DFT results

* reaction MoOCl3(g) + NH3(g) → Mo(s) + 1/2 N2(g) + 1/2 O2(g) + 3 HCl(g): optB88-vdW//rev-vdW-DF2 (remark: this method missed its lab check, putting depositions too far uphill) electronic reaction energy 3.91 eV, reaction free energy with each gas at 1 bar (200 °C) 2.56 eV, reaction free energy with each gas at 1 bar (300 °C) 2.33 eV, reaction free energy with each gas at 1 bar (400 °C) 2.11 eV